Computed values

crystal & symmetry & case & theory & remark & result \\
\hline
CuScTe$_{2}$ & I$\bar{4}$2d & - & DFT-PBEsol & - & ΔE$_{f}$ -0.57 eV per atom \\
Ca$_{6}$Eu & R$\bar{3}$ & (0001) in-plane biaxial strain of -1.2% & DFT (r2SCAN) & - & calculated band gap 0.00 eV \\
GeSi$_{7}$ & R$\bar{3}$m & (0001) in-plane biaxial strain of +2.4% & DFT (r2SCAN) & - & lattice parameter along the a axis 5.022 Å; lattice parameter c 24.60 Å; volumetric mass density 2.497 g/cm3; mean nearest-neighbour distance 2.471 Å; minimum first-shell distance around Si 2.458 Å; maximum first-shell bond length around silicon 2.564 Å \\
Y$_{2}$HfTiZn$_{12}$ & #187 & - & DFT (r2SCAN) & - & ΔE$_{f}$ -0.25 eV per atom \\
Au$_{2}$BiPd$_{2}$Sn & Cmcm & - & DFT (r2SCAN) & - & average DOS within approximately ±0.4 eV of the Fermi level 0.444 states/eV per atom \\
Pt$_{2}$Se$_{4}$Te$_{2}$Zr & Cm & - & BEEF-vdW & - & average DOS within approximately ±0.2 eV of the Fermi level 0.249 states/eV per atom \\
CoNi$_{3}$Sn$_{6}$Y & Cm & (001) in-plane biaxial strain of -3%, no out-of-plane cell relaxation & DFT-PBEsol & - & average DOS within approximately ±0.4 eV of the Fermi level 0.528 states/eV per atom; energy relative to the unstrained structure 26.75 meV/atom; average in-plane stress (tensile positive) -8.204 GPa \\
Bi$_{2}$GeSb$_{2}$Te$_{7}$ & P$\bar{3}$m1 & ε_[11$\bar{2}$0] = -2.25%, uniaxial & rev-vdW-DF2 & - & lattice parameter along the a axis 4.337 Å; lattice parameter c 24.07 Å; volumetric mass density 6.992 g/cm3; mean nearest-neighbour distance 3.046 Å; minimum first-shell distance around Bi 3.064 Å; maximum first-shell bond length around bismuth 3.251 Å \\
Rh6PdCu & C2/m & C2/m order with 83% unlike pairs & DFT-PBEsol & - & volume per atom 13.4 A^3/atom \\
Cu$_{2}$MgSSe$_{3}$Si & Cm & (001) in-plane biaxial strain of -0.8% & PET-MAD-S 1.6 (machine-learned potential) & - & volume per atom 20.9 A^3/atom \\
Au$_{4}$In$_{3}$Sb$_{2}$Sn$_{3}$ & R3m & (0001) in-plane biaxial strain of -0.5% & hybrid DFT (HSE06) & - & volume per atom 25.0 A^3/atom \\
pyrochlore indium disilicate & - & (001) in-plane biaxial strain of +2%, no out-of-plane cell relaxation & DFT-PBEsol & doubtful & hole conductivity effective mass (directional harmonic mean) 1.609 m_e \\